{"formula": "Pt lattice-matched in-plane to an V(100) substrate", "case": "1 atomic layer", "xc": "r²SCAN+rVV10", "remark": "the slab's magnetism may be an artefact", "work function [eV]": 4.98, "shortest distance from the first layer to substrate V [Å]": 2.55, "Bader charge per atom of the first layer [e]": -0.84, "magnitude of the top layer's Hirshfeld spin moment per atom [μB]": 0.00, "top layer's d-band centre relative to the Fermi level [eV]": -3.03}
{"formula": "wurtzite GaN with Zn on 16.7% of the cation sites and Zr on 16.7% of the cation sites", "case": "(0001) film at -2% biaxial strain, one quasi-random Ga32Zn8Zr8N48 cell", "xc": "DFT (r2SCAN)", "remark": "not checked against measurements", "static permittivity perpendicular to c (at fixed strain)": 11.01, "static permittivity along c (at fixed strain)": 13.44}
{"formula": "Pb substituting for Cu at the Σ5 (310)[001] symmetric tilt grain boundary in fcc Cu", "case": "one Pb atom per 0.20 nm² of boundary, pulled along its normal at 0 K with the lateral lattice held, 40-site bicrystal 3.6 Å across at its narrowest with boundaries 12 Å apart", "xc": "DFT (r2SCAN)", "mean lateral stress (at the highest normal stress, tension positive) [GPa]": 6.9, "shear stress on the boundary plane (at the highest normal stress) [GPa]": 0.0}
{"formula": "tetragonal P42/nmc Hf0.5Zr0.5O2 with Si substituting 6.25% of the cations", "case": "in-plane cell vectors of the polar phase's (001) plane scaled by +1% biaxial strain, own orientation of lowest energy, one special quasi-random Hf15Zr15Si2O64 cell", "xc": "r²SCAN+rVV10", "remark": "not checked against measurements; the tetragonal cell is distorted, and is tetragonal only on average", "calculated band gap (counting any defect levels) [eV]": 4.65}
{"formula": "clean (0001) surface of ruthenium", "case": "reaction MoO2Cl2 → MoOCl2* + O* at a full inhibitor layer of butanethiol (bound by BuSH → C4H9S* + ½ H2; 5.7 per nm²), lateral cell area: 1.57 nm²", "xc": "optB88-vdW//r²SCAN+rVV10", "remark": "not checked against measurements; the inhibitors move aside, over an unknown barrier", "reaction energy (from the separated reactants to the adsorbed products) [eV]": -0.64}
{"formula": "adsorbed Al(C5H7O2)I2 on the mixed Al–Rh-terminated (110) facet of RhAl", "case": "acac: acetylacetonate", "xc": "optB88-vdW//rev-vdW-DF2", "remark": "the same calculation in rev-vdW-DF2 missed its lab check on binding energies; an adsorbate has partly split; some starts fell apart, so it may be short-lived", "harmonic free energy of adsorption at 10 Pa (200 °C) [eV]": -1.57, "harmonic free energy of adsorption at 10 Pa (300 °C) [eV]": -1.29, "harmonic free energy of adsorption at 10 Pa (400 °C) [eV]": -1.01}
{"formula": "adsorbed CH3CH2CH on Al-terminated Al3Ti(110)", "xc": "r²SCAN+rVV10//rev-vdW-DF2", "remark": "the same calculation in rev-vdW-DF2 missed its lab check", "formation energy (against CH4(g) and H2(g)) [eV]": 2.38}
{"formula": "a Ga dangling bond (backed by three N) near the interface of Si3N4 on the polar faces of GaN", "case": "0.6 Å into the GaN from interface 1, the Ga face, (0001), of GaN against Si3N4, total charge 0, reaction: Ga-H + HF → Ga-F + H2", "xc": "r²SCAN+rVV10", "remark": "one path at one site in one model; a doubtful saddle; no saddle lies above both ends; not checked against measurements", "forward barrier [eV]": 0.00, "reverse barrier [eV]": 0.88}
{"formula": "gas-phase dissociative electron attachment e⁻ + Ta(O)Me2 → TaMe2⁻ + O", "xc": "CCSD(T)//ωB97X-D3(BJ)", "remark": "not checked against measurements; a ground state's spin is unsure", "thermochemical threshold energy at 0 K [eV]": 7.72}
{"formula": "perovskite cell of 8 BaTiO3 units with 6 of its barium atoms replaced by calcium", "case": "single quasirandom supercell, fully relaxed at zero pressure, P42mc phase, pseudocubic lattice parameters a ≤ b ≤ c", "xc": "DFT (LDA)", "remark": "the same calculation in PBEsol on the r2SCAN+rVV10 structure missed its lab check", "optical permittivity along a": 6.22, "optical permittivity along b": 6.22, "optical permittivity along c": 5.83}
{"formula": "rutile tin(IV) oxide", "sg": "P4_2/mnm, no. 136", "case": "Na replacing Sn", "xc": "DD-RSH-CAM", "remark": "this charge state isn't settled", "distance from the Na atom to its nearest neighbour, O (charge -3) [Å]": 2.21, "displacement of the Na atom from the lattice site (charge -3) [Å]": 0.00}
{"formula": "gaseous Zr(NH2)3⁻", "case": "singlet, anion of: triamidozirconium", "xc": "ωB97X-D3(BJ)", "zero-point energy [eV]": 1.904}
{"formula": "CsCl-type NiAl(110)/12.1 N atoms per nm²/CsCl-type NiAl(110) junction", "case": "lower layer first, close-packed rows parallel", "xc": "LDA + Landauer transport", "remark": "the same calculation in r2SCAN missed its lab check on sharp joins of pure metals; an idealized interface; its magnetic state is unsure; a lower structure may exist", "specific resistance of one spin channel alone (spin up) [fΩ m²]": 6.10, "specific resistance of one spin channel alone (spin down) [fΩ m²]": 6.10}
{"formula": "isolated neutral Co–Pb atom pair", "case": "lowest electronic state found, relative to the separated-atom limit", "xc": "scalar-relativistic ωB97M-V", "remark": "not checked against measurements", "interaction energy (0.35 Å apart) [eV]": 7862.0, "interaction energy (0.4 Å apart) [eV]": 5373.7, "interaction energy (0.45 Å apart) [eV]": 3801.8, "interaction energy (0.5 Å apart) [eV]": 2747.4, "interaction energy (0.6 Å apart) [eV]": 1464.7, "interaction energy (0.7 Å apart) [eV]": 816.3}
{"formula": "gallium mononitride (GaN)", "case": "As replacing N, net spin moment: 1 μB for charge +1, 0 μB for charge 0", "xc": "HISS", "remark": "from an extrapolated curve; such barriers missed their lab check, and real ones can be far lower", "classical capture barrier from the configuration-coordinate curves (hole capture at charge 0) [eV]": 0.01}
{"formula": "InGaZnO4", "sg": "P2/m", "case": "vacancy of Zn, with its cations ordered, in its lowest form at each charge", "xc": "hybrid DFT (HSE06)", "remark": "not checked against measurements", "lowest principal value of the elastic dipole (positive if it expands the crystal) (charge -2, Fermi level at the valence band top) [eV]": -5.6, "middle principal value of the elastic dipole (positive if it expands the crystal) (charge -2, Fermi level at the valence band top) [eV]": 2.9, "highest principal value of the elastic dipole (positive if it expands the crystal) (charge -2, Fermi level at the valence band top) [eV]": 4.8}
{"formula": "beta-trisilicon tetranitride", "case": "interstitial Mg, direction-averaged, defect charge +2, carrier-phonon scattering not included", "xc": "PBEsol (partly with r²SCAN force constants) + T-matrix and Boltzmann transport", "remark": "the same calculation in r2SCAN missed its lab check on dopants that give free carriers; the defect's scattering is probably a little low; this method makes the pure crystal's conductivity far too high; rough, as an atom is too loosely held to be harmonic", "lattice thermal conductivity at 300 K (1e17 defects/cm³) [W/(m K)]": 163, "lattice thermal conductivity at 300 K (1e18 defects/cm³) [W/(m K)]": 162, "lattice thermal conductivity at 300 K (1e19 defects/cm³) [W/(m K)]": 155, "lattice thermal conductivity at 300 K (1e20 defects/cm³) [W/(m K)]": 117, "lattice thermal conductivity at 300 K (1e21 defects/cm³) [W/(m K)]": 48.3}
{"formula": "the aqueous cleavage of the In-As bond of InCl2(H2O)-AsH2 (a cluster model of InAs) by acid hydrolysis with H3O⁺", "case": "3 further explicit waters, etchant at 1 mol/L, hydrolysis", "xc": "ωB97M-V/SMD//B3LYP-D4", "remark": "this method missed its lab check; includes the metal's uptake of water; the metal may hold too few waters", "electronic energy of the reactant complex relative to the separated reactants [kJ/mol]": -46.8, "electronic energy of the first transition state relative to the separated reactants (H transfer) [kJ/mol]": 17.8, "electronic energy of the intermediate relative to the separated reactants (with the bond whole and no new group other than water on the metal) [kJ/mol]": -54.7, "electronic energy of the product complex relative to the separated reactants [kJ/mol]": -43.3}
{"formula": "MoO2Cl2 adsorbed on bare Si(100), with buckled dimers (p(2×2))", "case": "coverage 0.85 per nm², intact", "xc": "rev-vdW-DF2//r²SCAN+rVV10", "remark": "the same calculation in r2SCAN+rVV10 missed its lab check; at best metastable, as a reacted form is lower in r2SCAN+rVV10", "adsorption energy (negative if bound) [eV]": -2.22}
{"formula": "an adlayer of NH on Si-terminated NbSi2(10-12)", "case": "1.53 nm² cell", "xc": "r²SCAN+rVV10//rev-vdW-DF2", "remark": "not checked against measurements; the surface itself rearranges; lies above a mixture of thinner and denser layers in rev-vdW-DF2", "mean formation energy per adsorbate (11.7 per nm², against NH3(g) and H2(g)) [eV]": -0.58}
{"formula": "formation of IrH(SiH3)(acac)(cod) from Ir(acac)(cod) and SiH4 by gas-phase oxidative addition", "case": "acac: acetylacetonate, cod: 1,5-cyclooctadiene", "xc": "transition-state theory with Eckart tunneling on PBE0-D3(BJ)//ωB97X-D3(BJ)", "remark": "the same calculation in ωB97M-V missed its lab check on rates; may be far slower at low pressure", "log10 of the rate constant in cm³ molecule⁻¹ s⁻¹ (100 °C, high-pressure limit)": -17.2, "log10 of the rate constant in cm³ molecule⁻¹ s⁻¹ (200 °C, high-pressure limit)": -16.5, "log10 of the rate constant in cm³ molecule⁻¹ s⁻¹ (300 °C, high-pressure limit)": -16.0, "log10 of the rate constant in cm³ molecule⁻¹ s⁻¹ (400 °C, high-pressure limit)": -15.6}
{"formula": "amorphous Si36F8O68 representing fluorosilicate glass (SiOF) with 7 at.% F", "case": "reaction Si-O + H2 → Si-H + H-O of one molecule with one Si-O bond, one reaction site chosen for its low-lying saddle point, scissile bond 1.62 Å, target Si with a first shell of 1 F and 3 O, leaving O shared by 2 Si at an angle of 122°", "xc": "PBE0-D3(BJ) on r²SCAN+rVV10 geometries", "remark": "the glass is a bond-switching model", "calculated gap of the cell at Γ (before the molecule comes) [eV]": 8.41, "calculated gap of the cell at Γ (with the molecule beside it, before it reacts) [eV]": 8.45, "calculated gap of the cell at Γ (at the transition state) [eV]": 7.91, "calculated gap of the cell at Γ (in the product) [eV]": 8.42}
{"formula": "vacuum-separated ZrO2 (011) slab containing 7 cation planes and constructed from the non-centrosymmetric orthorhombic structure (space group Pca2_1)", "case": "uncapped clean surfaces, c-axis polar", "xc": "r²SCAN+rVV10", "remark": "not checked against measurements; it may have no barrier to the lower form; only metastable", "polar displacement in the film's middle as a share of the bulk's (along the bulk's direction) [%]": 64, "polar displacement of the cations relative to the anions in the film's middle (in-plane magnitude) [Å]": 0.201, "polar displacement of the cations relative to the anions in the film's middle (toward the positive face) [Å]": 0.068}
{"formula": "thermal ALD of Al3Sc on Al/Sc-terminated Al3Sc(111) from ScCp2Cl, then Al(CH3)3", "case": "doses: 10 Pa for 2 s then 100 Pa for 10 s, with 5 s purges", "xc": "a mean-field microkinetic model on r²SCAN+rVV10//rev-vdW-DF2 (worse than guessing on published processes)", "remark": "this model missed its lab check; the model has no sink for the precursor's carbon, so any that stays limits growth; no growth of Al3Sc, with solid C favoured; that may be false, as this functional puts deposition too far uphill", "net Al growth per cycle (100 °C) [atoms/nm²]": 0.00, "net Sc growth per cycle (100 °C) [atoms/nm²]": 0.00, "net Al growth per cycle (200 °C) [atoms/nm²]": 0.00, "net Sc growth per cycle (200 °C) [atoms/nm²]": 0.00}
{"formula": "gas-phase reaction PCl2(hmds) → PCl2 + hmds", "case": "hmds: bis(trimethylsilyl)amido", "xc": "PBE0-D3(BJ)", "P-N distance to the leaving ligand in the reactant [Å]": 1.660, "total Wiberg-Mayer bond order to the leaving ligand": 1.05, "relaxed force constant of the bond that breaks [N/m]": 431, "Bader charge on the leaving ligand in the reactant [e]": -0.63, "electronic dissociation energy to unrelaxed fragments [kJ/mol]": 382}
{"formula": "gas-phase dissociation Ta(O)H(OiPr)2 → Ta(O)H(OiPr) + OiPr", "xc": "B2GP-PLYP-D3(BJ)//ωB97X-D3(BJ)", "remark": "not checked against measurements", "bond dissociation energy at 0 K [eV]": 5.58}
{"formula": "Rh5B4", "sg": "P6_3/mmc, no. 194", "case": "r2SCAN lattice parameters and atomic positions", "xc": "r²SCAN with spin–orbit coupling", "mean Fermi velocity [×10⁵ m/s]": 4.09}
{"formula": "B-doped wurtzite Al0.67Sc0.33N with B on 16.7% of cation sites", "case": "(0001) growth plane, -2% biaxial strain, disorder represented by a single quasi-random Al24Sc16B8N48 supercell", "xc": "DFT (r2SCAN)", "remark": "the same calculation in r2SCAN+rVV10 missed its lab check", "optical permittivity perpendicular to c": 5.28, "optical permittivity along c": 5.34}
{"formula": "gaseous Al(NMe3)", "case": "name: (trimethylamine)aluminium", "xc": "ωB97M-V//ωB97X-D3(BJ)", "remark": "not checked against measurements", "vertical ionization energy [eV]": 4.44, "adiabatic ionization energy [eV]": 4.39}
{"formula": "aluminum(III) oxide (Al2O3)", "sg": "R-3c, no. 167", "case": "corundum structure, uniaxial tension along [0001], all other stress components relaxed", "xc": "DFT (r2SCAN)", "transverse strain (perpendicular to the load and to [2-1-10], at 1% tensile strain) [%]": -0.2, "transverse strain (perpendicular to the load and to [2-1-10], at 2.5% tensile strain) [%]": -0.4, "transverse strain (perpendicular to the load and to [2-1-10], at 5% tensile strain) [%]": -0.8, "transverse strain (perpendicular to the load and to [2-1-10], at 7.5% tensile strain) [%]": -1.1, "transverse strain (perpendicular to the load and to [2-1-10], at 10% tensile strain) [%]": -1.3, "transverse strain (perpendicular to the load and to [2-1-10], at 12.5% tensile strain) [%]": -1.6}
{"formula": "IrAl", "sg": "Pm-3m, no. 221", "case": "freestanding 0.42-nm-thick (110)-oriented thin film, 2 atomic layers thick, [001] transport direction, T = 300 K", "xc": "RPBE on rescaled r²SCAN geometries", "remark": "not checked against measurements", "ballistic conductance per width (Fermi level shifted by -0.2 eV) [G₀/nm]": 6.36, "ballistic conductance per width (Fermi level shifted by -0.1 eV) [G₀/nm]": 6.04, "ballistic conductance per width (Fermi level shifted by +0.1 eV) [G₀/nm]": 5.28, "ballistic conductance per width (Fermi level shifted by +0.2 eV) [G₀/nm]": 5.07}
{"formula": "an isolated pair of neutral Ne and Cl atoms", "case": "lowest electronic state found, relative to the separate atoms", "xc": "scalar-relativistic ωB97M-V", "remark": "not checked against measurements", "interaction energy (2.6 Å apart) [eV]": 0.051, "interaction energy (2.8 Å apart) [eV]": 0.011}